Computed values

Crystal & Symmetry & Case & Functional & Remark & Result \\
\hline
Ta$_{2}$CSeS & P3m1 & - & r2SCAN+rVV10 & - & net magnetic moment μ 0.00 μ_B/atom \\
La$_{2}$Os$_{3}$Rh & P6$_{3}$/mmc & - & LDA & - & net magnetic moment μ 0.00 μ_B/atom \\
CuMg$_{15}$Ni$_{16}$O$_{32}$ & I4/mmm & - & r2SCAN+U & the magnetic order is undecided & net magnetic moment μ 0.02 μ_B/atom \\
Ni$_{7}$Co$_{2}$O$_{9}$ & Fm-3m & - & r²SCAN & - & net magnetic moment μ 0.00 μ_B/atom \\
Li11CuZr4Nb4Te8O48 & P1 & gap: HSE06, wavelength: 589, thickness: 500 & r2SCAN with independent particles and HSE06's gap, at long wavelengths & - & zero-frequency IPA refractive index n(0) 2.04; IPA birefringence Δn(0) in the static limit 0.031 \\
(111) W$_{2}$NiRu surface & P4/mmm & spin-restricted & r²SCAN & - & surface energy γ 2.94 J/m^2 \\
Sc$_{3}$Zr$_{6}$C$_{8}$ & P-31m & H$_{\mathrm{i}}$ & r²SCAN & - & H binding energy (one added atom) 1.26 eV; lattice volume expansion due to a single hydrogen interstitial -1.3 Å³; net spin moment change of the simulation cell after inserting one hydrogen atom -0.96 μ_B \\
MgZn$_{3}$Ga$_{2}$Sb$_{2}$N$_{8}$ & P1 & - & r2SCAN+rVV10 & - & shear modulus 79 GPa; Young modulus 204 GPa \\
CsCuHgSnS$_{4}$ & C2 & - & r2SCAN+rVV10 & - & incompressibility 20 GPa \\
KTbCl$_{4}$ & P4/nbm & - & r2SCAN+rVV10 & - & electron DOS mass 1.44 m0; density of states effective mass of holes m$_{dh}$ 8.83 m0; smallest vertical gap to the next band up among states near the conduction band edge 0.49 eV; smallest principal value of the conduction-band effective mass tensor 0.72 m0; effective electron mass m$_{n}$* in the direction of largest mass 2.18 m0; magnitude of the exchange splitting of the conduction band edge 0.00 eV \\
RhAuSn$_{2}$ & P-3m1 & - & r²SCAN & - & shear modulus 37 GPa; Young modulus 102 GPa \\
NiPtPb$_{3}$ & Pmma & spin-restricted & r²SCAN & - & formation energy from the elements -0.06 eV per atom \\
Hf$_{6}$Ga$_{3}$Ge$_{7}$Te$_{2}$ & I-4m2 & - & r2SCAN+rVV10 & - & volume per atom 18.6 Å³/atom \\
Lu$_{3}$Al$_{3}$Ti$_{2}$O$_{12}$ & Ia-3d & - & r²SCAN & the magnetic order is undecided & largest site-resolved magnetic moment 0.69 μ_B; saturation magnetization 0.03 T \\
Pt$_{5}$Ag$_{10}$Sn & R-3m & - & r²SCAN & - & net magnetic moment μ 0.00 μ_B/atom \\
Mg2TlSn2As5 & P-4 & (211) surface & r2SCAN+rVV10 & - & surface energy γ 0.78 J/m^2 \\
dolomite-type MgSn(BO$_{3}$)$_{2}$ & - & - & r²SCAN & - & net magnetic moment μ 0.00 μ_B/atom \\
Cs$_{2}$MgI$_{2}$Cl$_{2}$ & I4/mmm & - & HSE06 & - & calculated bandgap 4.50 eV \\
RbMgAs & P4/nmm & - & r2SCAN+rVV10 & - & incompressibility 29 GPa \\
Cu$_{2}$Ga$_{4}$(NH$_{3}$)$_{2}$Se$_{7}$ & Imm2 & - & rev-vdW-DF2 & - & volume per atom 17.7 Å³/atom \\
Ti7In2Ga2B8 & P-6m2 & - & r²SCAN & - & mass density 5.66 g/cc; energy relative to competing phases 36 meV/atom; cohesion energy 5.71 eV per atom; N(E$_{F}$) 0.30 per eV per atom \\
KBa$_{4}$Sb$_{3}$ & Pnma & - & r2SCAN+rVV10 & - & volume per atom 41.6 Å³/atom \\
CsYTe$_{2}$ & R-3m & - & G0W0 from r2SCAN & - & calculated G₀W₀ quasiparticle band gap 2.61 eV \\
BaTe$_{3}$ (barium tritelluride) & P-42$_{1}$m & - & r2SCAN+rVV10 & - & volume per atom 35.2 Å³/atom \\